First-principles data

A surface O atom (bonded to 2 Si, and to B of the adsorbate; 1.4 Å below the adsorbate-free surface's top heavy atom) beside intact adsorbed BF3 on dried amorphous SiO2, with strained, exposed Si and 1.4 free OH per nm² (coverage 0.69 per nm²) was studied in HSE06 ΔSCF on r2SCAN+rVV10 geometries (remark: its lab check passed, but had no case like this; one small patch, and a learned potential made the glass; the surface is metastable, as it has a lower form; at best metastable, as a reacted form is lower), where its oxygen 1s ionisation energy referred to the adsorbate-free surface's vacuum level after calibration against a single measured line equals 538.14 eV and its oxygen 1s core-electron binding energy shift (ΔCEBE) from the same level in the substrate equals -0.01 eV.